First-principles data

Crystal & Symmetry & Case & Functional & Remark & Result \\
\hline
alpha-Al$_2$O$_3$ & - & ($\mathrm{F_{O}}$–$\mathrm{F_{O}}$) defect complex, charge -1, spin 1/2, about C1 symmetry, nucleus: O with 4 Al at 1.80 to 2.06 Å, 2.97 Å from the atom with the most spin & DD-PBE0 on HSE06 geometries & this charge is never the stable one & isotropic ¹⁷O hyperfine coupling a -86.7 MHz; axial ¹⁷O hyperfine coupling b (A∥ = a + 2b) -8.17 MHz; net spin on the atom (in its Voronoi cell) 0.065 electrons \\
amorphous In-Ga-O with In:Ga = 1:5 & - & O atom (bonded to 1 In and 3 Ga; 2.83 Å from the defect) at an O vacancy holding two H (charge +2; as one H on metal and a hydroxyl; the missing O was bonded to 3 Ga; nearest metals Ga at 1.9 Å, Ga at 2.2 Å, Ga at 2.3 Å, In at 3.5 Å and Ga at 3.7 Å) & LAK on r²SCAN geometries & such values missed their lab check; a learned potential made the glass; the sign means little, as η is near 1 & quadrupole coupling C_Q of ¹⁷O -2.51 MHz \\
rutile TiO$_2$ & - & $\mathrm{Co_{Ti}}$, charge -1, spin 2, about D2h symmetry, nucleus: Co with 6 O at 1.97 to 2.01 Å, part of the defect and with the most spin & PBEsol on HSE06 geometries & transition-metal guests' couplings missed their lab check; the ground state is unsure; the orbital term is left out, and may be large & isotropic ⁵⁹Co hyperfine coupling a -124 MHz; axial ⁵⁹Co hyperfine coupling b (A∥ = a + 2b) 39.1 MHz \\
Mg1 O1 & - & ($\mathrm{Ti_{Mg}}$–$\mathrm{Sc_{Mg}}$) defect complex, charge +1, spin 1, about C2v symmetry, nucleus: O with 4 Mg at 2.07 to 2.16 Å, 1 Sc at 2.11 Å and 1 Ti at 2.15 Å, 2.15 Å from the atom with the most spin, mean of 2 alike & r²SCAN on HSE06 geometries & - & quadrupole coupling eQVzz/h of ¹⁷O 0.79 MHz; net spin on the atom (in its Voronoi cell) 0.057 electrons \\
Hf1 O4 Si1 & No. 141 & ($\mathrm{Va_{O}}$–$\mathrm{Y_{Hf}}$) defect complex, charge +1, atom: Hf with 7 O at 2.05 to 2.38 Å, 2.4 Å from the defect & PBEsol ΔSCF on r²SCAN geometries & such values missed their lab check, which had only other elements; the frozen core may make Hf's shifts 10 to 20% too large & core-level Hf 4f binding-energy shift (relative to the perfect crystal) 0.51 eV \\
Ir(CH$_2$CHCH$_2$)$_3$/Ir(100) & - & - & detailed balance with unit sticking on rev-vdW-DF2 & this method missed its lab check on binding energies & log10 of the desorption rate constant in s⁻¹ (200 °C) -1.0; log10 of the desorption rate constant in s⁻¹ (300 °C) 2.3; log10 of the desorption rate constant in s⁻¹ (400 °C) 4.6 \\
TiN(111) covered by 2/3 ML O + 1/3 ML OH, both on the N sites that continue the bulk lattice & - & C atom (in C11H24HfN3, which has no bond to the surface; bonded to H, 2 C and Hf; one of 5 alike) of reacted HfCp(NMe2)3 (turned into C11H24HfN3 (with H from the slab, with no bond to the surface)), adsorbed at an areal density of 0.62/nm² & r²SCAN on r²SCAN+rVV10 geometries & an idealized termination; other products may be lower & Bader charge of C (ground state) -0.21 e; range of the initial-state C 1s shifts over the like atoms (highest less lowest) 0.42 eV \\
bixbyite In$_2$O$_3$ exposing an adsorbate-free (111) plane & - & Cl atom (in Cl4Ta; bonded to Ta; one of 2 alike) of reacted TaCl5 (split into Cl4Ta (on In and O) and Cl (on In)), adsorbed at an areal density of 0.56/nm² & HSE06 ΔSCF on r²SCAN+rVV10 geometries & not checked against measurements; other products may be lower & core-level Cl 2p3/2 binding-energy shift (relative to Cl bonded to Ta in gaseous TaCl5, a mean over 5 such atoms) -2.16 eV \\